Computed values

Q³ α-cristobalite SiO2(101) surface (4.9 SiOH nm⁻²), band of the Si-O stretch of OH bonded to Hf and Si (one mode per cell) at the reacting site after the step O-Hf(OMe)3* + H2S → O-Hf(OMe)2(SH)* + MeOH (earlier: Hf(OMe)4 monomer binds at O-H and loses OMe as MeOH), A_cell = 1.6 nm² | rev-vdW-DF2 (remark: the product may have lower forms) | mean length of the bonds involved in the stretch 1.685 Å